Computed values

W on Hf's site near the interface of monoclinic HfO2(001) on amorphous SiO2, 1.1 Å into the monoclinic HfO2 from interface 2, at a site bonded to 7 O by HSE06 (remark: one site in one model; this method missed its lab check) → isotropic W-183 hyperfine coupling of the atom with the most spin (charge state +1) -153.0 MHz